Calculated properties

PBEsol ΔSCF on r²SCAN+rVV10 geometries predicts that a C atom (bonded to 2 F and C, and to Co of the surface; one of 2 alike) of intact adsorbed hexafluorobutadiene on Co(0001) (clean surface) (coverage 1.19 × 10¹⁴ cm⁻²) (remark: not checked against measurements) has a core-level C 1s binding-energy shift (relative to C bonded to 2 F and C in gaseous C4F6, after adding the adsorbate-free surface's work function) of -3.06 eV.

HSE06 predicts that amorphous indium zinc oxide (In:Zn = 1:3 in atomic ratio) with interstitial hydrogen (E$_F$ at the CBM, referenced to ½H$_2$) (remark: a learned potential made the glass; not checked against measurements) has a standard deviation over sites of the formation energy (charge +1) of 0.19 eV.

LDA gives Pca2₁ ZrO$_2$ with 3.12% Mn on cation sites, compensated by vacancies on 1.56% of O sites (zero stress, single Zr$_{31}$MnO$_{63}$ SQS, single domain, axis 1 ∥ long axis, axis 3 ∥ P (fluorite reference)) (remark: not checked against measurements) an elastic constant C11 of 381 GPa, an elastic constant C22 of 377 GPa, an elastic constant C33 of 369 GPa, an elastic constant C23 of 130 GPa, an elastic constant C13 of 126 GPa and an elastic constant C12 of 158 GPa.

r²SCAN+rVV10 predicts that the reaction P (adatom) + Si (top layer) → P (top layer) + Si (adatom) (an adatom's exchange into the top layer) on clean strained Si(001)-(2×1), ε$_∥$ = −1.5% (slab model with a 2.29 nm² lateral cell) has a zero-point correction to the activation barrier of -0.03 eV and a zero-point correction to the reaction energy of -0.01 eV.

r2SCAN gives the 90° Shockley partial in Ge [Fd-3m] (Burgers vector 1/6⟨112⟩, line along ⟨110⟩, glide plane (111), core structure: glide set, with the single-period reconstruction, dipole array with cores 20 Å apart) (remark: not checked against measurements) a core energy (core radius b) of 0.105 eV/Å, a line energy (core, elastic and stacking fault parts) of 0.528 eV/Å, a prelogarithmic elastic factor of 0.182 eV/Å and an excess volume per unit length of 0.4 Å³/Å.

r²SCAN+rVV10 gives the reaction H(g) + H* → H2(g) (abstraction by a radical) at a surface Si atom on H-terminated Si(001)-(2×1) (slab model with a 2.36 nm² lateral cell) (remark: this method missed its lab check on barriers; no saddle was found) an activation barrier (from the start of the path) of 0.00 eV.

LDA on r²SCAN+rVV10 geometries gives an M-phase (P21/c) Hf$_{0.5}$Zr$_{0.5}$O$_2$ (111) film with 5 layers of metal ions and vacuum on both sides (alternating Hf and Zr planes, 6 H$_2$O adsorbed per 49 Å² cell on each surface) (remark: the same calculation in r2SCAN+rVV10 missed its lab check) a surface energy (mean of both faces, relative to the crystal and free H2O at 0 K) of -1.26 J/m2 and an energy change from the bare film (per H2O taken up, negative if favorable) of -1.447 eV.

HSE06 (partly with r²SCAN force constants) + T-matrix and Boltzmann transport predicts that F at the O position in alpha-Ga$_2$O$_3$ [R-3c, No. 167] (q = +1, w/o free-carrier scattering, directional avg.) (remark: the same calculation in r2SCAN missed its lab check on dopants that give free carriers; the defect's scattering is probably a little low) has a lattice thermal conductivity at 300 K (1e17 defects/cm³) of 14.7 W/(m K), a lattice thermal conductivity at 300 K (1e18 defects/cm³) of 14.7 W/(m K), a lattice thermal conductivity at 300 K (1e19 defects/cm³) of 14.6 W/(m K), a lattice thermal conductivity at 300 K (1e20 defects/cm³) of 14.2 W/(m K) and a lattice thermal conductivity at 300 K (1e21 defects/cm³) of 11.7 W/(m K).

rev-vdW-DF2 gives an antiparallel bilayer of CdI2-type ZnCl2 on H-MoTe2 sliding from AbA BaC to AbA CbA stacking (sites lettered from the bottom, anions in capitals, strained to a common lattice) (remark: not checked against measurements) a lattice constant of 3.532 Å, a change in the electrostatic potential step (vacuum above minus below) of 8.3 mV and a switchable 2D polarization (half the magnitude of the change in the vertical dipole per area) of 0.037 pC/m.

r2SCAN gives ScGe [Cmcm, No. 63] (remark: not checked against measurements) a product ρλ of resistivity and mean free path (constant mean free path, along a) of 50.4 ×10⁻¹⁶ Ω m², a product ρλ of resistivity and mean free path (constant mean free path, along b) of 29.5 ×10⁻¹⁶ Ω m², a product ρλ of resistivity and mean free path (constant mean free path, along c) of 7.40 ×10⁻¹⁶ Ω m² and a product ρλ of resistivity and mean free path (constant mean free path, averaged over directions) of 15.9 ×10⁻¹⁶ Ω m².

r2SCAN predicts that C [Fd-3m, No. 227] (shear plane (111), shear direction [11-2], remaining stresses zero) has a volume change (at 21% shear strain) of 1.1 %, a volume change (at 24.5% shear strain) of 1.4 %, a volume change (at 28% shear strain) of 1.7 %, a volume change (at 31.5% shear strain) of 2.2 % and a volume change (at 33.2% shear strain) of 2.5 %.

ωB97M-V/C-PCM//B3LYP-D4 gives the aqueous cleavage of the Ge-Si bond of Ge(OSiH3)3-SiH3 (a cluster model of SiGe under its native oxide) by HF (3 more waters included explicitly, 1 mol dm⁻³ etchant, proceeds directly with no adduct) (remark: this method missed its lab check; ωB97M-V's barriers for Ge and SiGe are far above those from measured etch rates) a Gibbs energy barrier at 25 °C (largest rise from the reactants or any minimum reached first) of 200.2 kJ/mol and a log10 of the Eyring rate per bond in s⁻¹ (25 °C, 1 mol/L of etchant) of -22.3.

optB88-vdW//rev-vdW-DF2 predicts that SiH$_2$OH* dissociation to SiHOH* + H* at the (10-11) surface of ruthenium (remark: the same calculation in rev-vdW-DF2 missed its lab check; the barrier may be far too high, as the path may not begin at the reactant's lowest pose) has an activation barrier from the adsorbed reactant of 0.42 eV.

LDA on r²SCAN+rVV10 geometries gives the 180° (010) wall between ferroelectric domains of Pca21 orthorhombic ZrO$_2$ (with the tetragonal pattern reversed and the polar layers in register, which is locally Pbca, strained across the polar axis by 0% along a and +3% along b) (remark: not checked against measurements) a wall energy of -3.4 mJ/m² and a barrier for the whole wall to move one step (with oxygen crossing the cation plane) of 221.4 mJ/m².

ωB97M-V//PBE0-D3(BJ) gives the gas-phase reaction AlMe2(OiPr) → AlHMe2 + Me2CO (remark: not checked against measurements; the saddle lies below the separated products) an activation enthalpy at 298 K (one step) of 133.3 kJ/mol, a Gibbs energy of activation at 298 K and 1 bar (one step) of 137 kJ/mol, a Gibbs energy of activation at 500 K and 1 bar (one step) of 137 kJ/mol and a Gibbs energy of activation at 700 K and 1 bar (one step) of 137 kJ/mol.

scalar-relativistic CCSD(T) gives an isolated pair of neutral Xe and Tl atoms (lowest electronic state found, head-on collision, by centre-of-mass energy) (remark: not checked against measurements; lacks spin-orbit coupling, which matters here) a distance of closest approach (at 1 eV) of 2.709 Å, a distance of closest approach (at 3 eV) of 2.380 Å, a distance of closest approach (at 10 eV) of 2.001 Å, a distance of closest approach (at 30 eV) of 1.665 Å and a distance of closest approach (at 100 eV) of 1.328 Å.

r2SCAN predicts that w-ZnO with 2.08% Se on the anion sublattice (Zn$_{48}$O$_{47}$Se cell at its equilibrium lattice parameters) (remark: the same calculation in r2SCAN+rVV10 missed its lab check) has an optical permittivity perpendicular to c of 4.43 and an optical permittivity along c of 4.51.

optB88-vdW//rev-vdW-DF2 gives N(CH$_3$)$_2$ adsorbed on the Al-terminated RuAl(100) surface (remark: the same calculation in rev-vdW-DF2 missed its lab check) a formation energy (against CH4(g), NH3(g) and H2(g)) of 0.73 eV.

vdW-DF2 predicts that CF$_4$ adsorbed on W(110)-(2×1)-O with 0.5 ML O in threefold hollows (adsorbed as the whole molecule, 0.88 per square nanometre) (remark: not checked against measurements) has an adsorption energy (negative if bound) of -0.20 eV.

optB88-vdW//rev-vdW-DF2 predicts that the reaction Ti(N(CH3)2)3(Cp)* → Ti(N(CH3)2)2(Cp)* + N(CH3)2* on Si-terminated C54-TiSi2(111) (remark: the same calculation in rev-vdW-DF2 missed its lab check) has an activation barrier from the adsorbed reactant of 0.76 eV and an energy of the transition state relative to the gas-phase reactant of -0.62 eV.

PBE0-D3(BJ)//ωB97X-D3(BJ) gives the gas-phase dissociative ionization e⁻ + TeCl(OEt) → TeCl + OEt⁺ (rearranged) + 2 e⁻ (remark: not checked against measurements) a thermochemical threshold energy at 0 K of 8.48 eV.

RPBE predicts that Si3N4 [P63/m] (β-Si3N4-type structure, in tension along [2-1-10], other stresses relaxed) (remark: not checked against measurements) has an engineering tensile strain at the peak stress of 21.4 %.

LAK on r²SCAN geometries predicts that F-43m GaAs containing 3.4×10²⁰ cm⁻³ of Te_As defects (1.56% of As sites) (non-SOC calculation, ordered array of neutral impurities, host at its undoped r2SCAN lattice constants) (remark: not checked against measurements; the sampled k-points may miss some valleys) has a Fermi level above the conduction band edge (undoped host with as many electrons in jellium) of 0.479 eV.

HSE06 gives Nb at the Si position in low quartz (SiO$_2$) (charge -1, spin 1, about C2 symmetry, nucleus: Nb with 4 O at 1.97 to 2.02 Å, part of the defect and with the most spin) (remark: transition-metal guests' couplings missed their lab check; much of the isotropic part may be the PAW potential's error; the PAW potential put a test molecule's isotropic part far off; the orbital term is left out, and may be large) an isotropic ⁹³Nb hyperfine coupling a of -3.11 MHz.